| Compound | Case | Method | Remark | Highest overall climb for the wall to pass the defect (easier direction) [eV] | Highest overall climb for the wall to pass the defect (harder direction) [eV] |
|---|---|---|---|---|---|
| fluorine substituted for oxygen at the head-to-tail 90° (101) domain boundary in tetragonal PbTiO3 | defect charge +1, position (0, 0.5, 0.5) in the cell of the nonpolar reference structure, wall area per defect 89 Å² | r²SCAN on r²SCAN+rVV10 geometries | not checked against measurements; the periodic cell distorts the wall's potential step; uncorrected for its images' field, which can attract the wall; a lower bound | 0.082 | 0.097 |
| a vacancy of Al paired with O in place of N at the 180° domain wall on (10-10) in wurtzite AlN | the zigzag inversion boundary IDB*, charge -2, defect at (0.333, 0.667, 0) and (-0.333, 0.333, 0) of the non-polar parent's cell, one defect per 93 Å² of wall, wall moving held flat | r²SCAN+rVV10 | not checked against measurements; uncorrected for its images' field, which can attract the wall | 3.759 | 3.980 |
| (Al_Hf, V_O) defect pair at the 180° domain wall parallel to (010) in the polar orthorhombic Pca2₁ phase of HfO2 | same tetragonal distortion in both domains, no polar-layer offset, q = +1, complex at nonpolar parent coordinates (0, 0, 0) and (0.25, -0.25, 0.25), 3-coordinate O site, 53 Å² of DW per complex, DW motion without O leaving its cation tetrahedron | LDA on r²SCAN+rVV10 geometries | not checked against measurements; the defect partly reverses its neighbours; the wall slides freely from some places; only estimated from the clean wall's barrier; uncorrected for its images' field, which can attract the wall | 0.568 | 1.308 |
| (Y_Hf, V_O) defect pair at the 180° domain wall parallel to (010) in the polar orthorhombic Pca2₁ phase of HfO2 | Pbca-type DW (tetragonal-mode reversal, no polar-layer shift), charge state +1, complex at (0, 0, 0) and (-0.25, -0.25, -0.25) of the nonpolar parent, 3-coordinate O site, 53 Å² of DW per complex, DW migration with O crossing the cation plane | LDA on r²SCAN+rVV10 geometries | not checked against measurements; a well on the path isn't counted; uncorrected for its images' field, which can attract the wall | 0.908 | 1.561 |
| La_Hf at the head-to-tail 90° (011) DW in o-HfO2 (Pca21) | b↔c twin (a,c,b), q = -1, defect at (0.5, 0.5, 0) of nonpolar parent cell, DW area 74 Å²/defect, O stays in its cation tetrahedron on DW motion | LDA on r²SCAN+rVV10 geometries | not checked against measurements; the periodic cell distorts the wall's potential step; the wall slides freely from some places; uncorrected for its images' field, which can attract the wall | 0.508 | 0.580 |
| Al in place of Zr paired with a vacancy of O at the 180° domain wall on (100) in polar orthorhombic (Pca21) ZrO2 | with the tetragonal pattern reversed and the polar layers in register, charge +1, defect at (0, 0, 0) and (0.25, -0.25, 0.25) of the non-polar parent's cell, 3-fold O site, one defect per 51 Å² of wall, wall moving with oxygen crossing the cation plane | r²SCAN+rVV10 | not checked against measurements; the defect changes its form as the wall passes; a layer can be half reversed, so the wall's places are only nominal; uncorrected for its images' field, which can attract the wall | 1.063 | 1.330 |
| Gd substituting for Hf at the 180° domain wall on (010) in ferroelectric orthorhombic (Pca2_1) Hf0.5Zr0.5O2 | wall propagation with O ions staying in their original cation tetrahedra, tetragonal pattern conserved, in-register polar layers, layer-by-layer cation alternation along the c axis, defect in charge state -1 at (0, 0, 0) of the nonpolar parent phase's cell, 1 defect per 53 Å² of domain wall | PBEsol on r²SCAN+rVV10 geometries | not checked against measurements; uncorrected for its images' field, which can attract the wall | 0.315 | 0.479 |
| Fe in place of Ti paired with a vacancy of O at the head-to-tail 90° domain wall on (101) in tetragonal PbTiO3 | charge +1, defect at (0.5, 0.5, 0.5) and (0.5, 0, 0.5) of the non-polar parent's cell, one defect per 89 Å² of wall | r²SCAN+rVV10 | not checked against measurements; the periodic cell distorts the wall's potential step; uncorrected for its images' field, which can attract the wall; a lower bound | 0.306 | 0.364 |